DFT results

Crystal, Space group, Case, Method, Remark, Result
fluorine substituting for oxygen in amorphous InGaZnO4 generated with a cooling rate of 3 K/ps, -, "n-type limit (E_F at the CBM), chemical potentials set by ½F2 and ½O2, original first shell of the O site: Ga at 1.84 Å, In at 2.06 and 2.12 Å", DFT (r2SCAN), a learned potential made the glass; not checked against measurements; one site in one model; in a larger cell the conduction band may take its electrons, E_f (q = -1) 1.21 eV
monoclinic (P21/c) HfO2 with Ca on 3.12% of the cation sites and compensating vacancies on 1.56% of the O sites, -, "clamped to the polar phase's (001) plane at +2% biaxial strain, in its own lowest orientation, one quasi-random Hf31CaO63 cell", DFT (LDA), not checked against measurements, ΔE relative to the polar Pca2_1 film -75.5 meV per formula unit
unimolecular decomposition of SnH2F2(g) to SnHF2(g) and H(g), -, -, PBE0-D3(BJ)//ωB97X-D3(BJ), not checked against measurements, bond dissociation energy D_0 2.96 eV
alpha-quartz SiO2, P3221, "Ge on Si's site next to interstitial O, charge +1, spin 1/2, about C1 symmetry, nucleus: O with 1 Si at 1.64 Å and 1 Ge at 1.70 Å, 2.63 Å from the atom with the most spin", DD-PBE0 on HSE06 geometries, -, isotropic ¹⁷O hyperfine constant A_iso -7.23 MHz; ¹⁷O anisotropic hfi parameter (A∥ − a)/2 -3.71 MHz; electric quadrupole interaction constant eQV_zz/h of O-17 -7.35 MHz; integrated spin magnetization in the atom's Voronoi volume 0.017 electrons
gas-phase dissociative ionization e⁻ + AlMe(OSiMe3) → Al(OSiMe3)⁺ + CH3 + 2 e⁻, -, -, CCSD(T)//ωB97X-D3(BJ), not checked against measurements, thermodynamic energy threshold E_thr at 0 K 9.93 eV
cubic Y2O3, -, "hydrogen-nitrogen pair (H_i–N_O), charge 0, atom: Y with 5 O at 2.26 to 2.30 Å, 1 N at 2.31 Å and 1 H at 2.35 Å, 2.3 Å from the defect", PBEsol ΔSCF on r2SCAN geometries, "such values missed their lab check, which had only other elements", Y 3d core-level shift relative to the same site in the perfect crystal -0.26 eV; Y 3d core-level shift with respect to the site-averaged pristine bulk value -0.28 eV
2×1 reconstruction of Si(100) with one NH2 and one H coadsorbed on each dimer and NH2 at the same end of every dimer in a row, -, "(dimethylamino)trimethylsilane adsorbed, lateral cell area 1.18 nm², under 10 Pa of gas", transition-state theory on r2SCAN+rVV10, not checked against measurements, "log10(equilibrium coverage) of the molecularly adsorbed species at 250 °C, as a fraction of sites and with reactions neglected -8.7"
Si3Ge (P-4m2) with a substitutional Al concentration of 3.8×10²⁰/cm³ (3.12% of Ge lattice sites), -, "ordered-alloy model without spin-orbit coupling, periodic arrangement of neutral dopant atoms, undoped bulk r2SCAN cell dimensions", DFT (r2SCAN), not checked against measurements, number of mobile holes per impurity atom 1
polar Pca2₁ HfO2 containing Nd on 6.25% of cation sites together with compensating O-site vacancies on 1.56% of O sites, -, "zero stress, one Hf30Nd2O63 SQS supercell, coherent switching path through the t-phase", HSE06 on r2SCAN+rVV10 geometries, the tetragonal structure is distorted; 4f levels left out, computed band-gap energy (at the transition state) 5.90 eV
one Ga atom on free-standing graphene with a divacancy whose 4 rim atoms are alternately substituted by N and O, -, -, r2SCAN+rVV10, not checked against measurements, through-plane migration barrier across the sheet from the landing site 1.77 eV
"TiN(111) with 1 ML O on the next N sites, H on 1/3 of the O, and adsorbed CO", -, "intact molecule, surface coverage 1.08 nm^-2", RPA@PBEsol//r2SCAN+rVV10, not checked against measurements; an idealized termination, "electronic adsorption energy ΔE_ads, exothermic negative -0.17 eV"
bare Mo(110), -, "intact adsorbed CoCp(CO)2, coverage 0.89 per nm²", r2SCAN on r2SCAN+rVV10 geometries, -, electron work function (EWF) with adsorbate 3.98 eV
amorphous HfO2 with 6.7 OH/nm², -, "reaction HfCl4 → HfCl3* + Cl* at a full inhibitor layer of 2,2,6,6-tetramethyl-3,5-heptanedione (enol) (bound by Hthd + OH* → C11H19O2* + H2O; 1.7 per nm²), lateral cell area: 1.19 nm²", r2SCAN+rVV10, not checked against measurements; in the adsorbed product the ligand only bridges to the surface; one patch of a glass that a learned potential made, "final-state energy with products adsorbed, relative to reactants at infinite separation -0.68 eV"
A15 Zr3Au, -, DFT-r2SCAN optimised crystal structure, r2SCAN+SOC + Boltzmann transport with a constant relaxation time, the same calculation in r2SCAN missed its lab check on Hall coefficients for a constant mean free path; the mean Hall coefficient's sign depends on the scattering that is assumed, ordinary low-field Hall coefficient R_H at 295 K (negative for electrons) -1.11 ×10⁻¹⁰ m³/C
(0001) face of beta-Si3N4 carrying 6.0 NH2 and 6.0 NH groups per square nanometer, -, "etch step (*N)2(*NH)SiCl + H2O(g) → (*N)2SiCl(OH)···*NH2 (H2O adding across the Si-N back bond (to *NH)), periodic slab with a lateral area of 1.50 nm²", r2SCAN+rVV10, other bonds change too; the product isn't quite the equation's, ΔZPE_rxn (separated reactants → product) 0.11 eV
F on O's site in amorphous In-Zn oxide (In:Zn = 1:2), -, mean over sites, hybrid DFT (HSE06), a learned potential made the glass; not checked against measurements, reaction energy ΔE for V_O (charge +2) + ½F2 → filled site (charge +1) with E_F at the conduction band minimum (negative if favourable) -3.90 eV